Crystal & Functional & Remark & Log10 of the forward rate constant in s⁻¹ (200 °C) & Log10 of the forward rate constant in s⁻¹ (300 °C) & Log10 of the forward rate constant in s⁻¹ (400 °C) \\
\hline
HCHO* → CH$_2$* + O* on Pt(111) & harmonic transition-state theory on RPBE//rev-vdW-DF2 & the reactant is unbound in this method, so this means little & -2.4 & 0.4 & 2.3 \\